DFT results

r2SCAN+rVV10 run on CsHg2ScCl6 [I-4m2, No. 119] finished: mean atomic volume = 36.5 A^3/atom
r2SCAN+rVV10 run on GeAsSe [C2/m, No. 12] finished: mass per unit volume = 4.44 g cm⁻³, energy above the convex hull of competing phases = 58 meV per atom, E_coh = 3.42 eV atom⁻¹; vs observed: GeAsSe (orthorhombic): density = 5.03 g/cm³ (calculated from X-ray cell)
r2SCAN meta-GGA run on AgSb2Se3Br [P2_1/m, No. 11] finished: formation energy from the elements = -0.32 eV atom⁻¹
r2SCAN meta-GGA run on ScRhH3 [Pnma, No. 62] finished: magnetization M = 0.00 μB per atom
DFT (PBEsol) run on Li2Ge [P-3m1, No. 164] finished: mean atomic volume = 14.7 A^3/atom
HSE06 hybrid DFT run on Cu2HgSe2 [P-4m2, No. 115] finished: calculated bandgap energy = 0.00 eV
r2SCAN+rVV10 run on Cs2AgCeCl6 [Fm-3m] finished: mean atomic volume = 31.7 A^3/atom
r2SCAN meta-GGA run on Sr2TiSnO6 [P2_1/c, No. 14] finished: mass per unit volume = 5.78 g cm⁻³, E_coh = 5.82 eV atom⁻¹
HSE06 hybrid DFT run on CuAu-type CuGaS2 finished: magnetization M = 0.00 μB per atom
r2SCAN+rVV10 run on CsAcSe2 [R-3m] finished: calculated bandgap energy = 2.70 eV
HSE06 hybrid DFT run on HgF [I4/mmm, No. 139] finished: calculated direct gap Eg^dir = 3.68 eV
r2SCAN+rVV10 run on KLi5Se3 [Imm2, No. 44] finished: formation energy from the elements = -1.26 eV atom⁻¹